formula & symmetry & case & functional & cell volume per atom [Å³/atom] \\
\hline
GeSi$_{8}$C & R3m, No. 160 & at 4 GPa & r²SCAN & 18 \\
KIBr & C2/m, No. 12 & - & HSE & 48 \\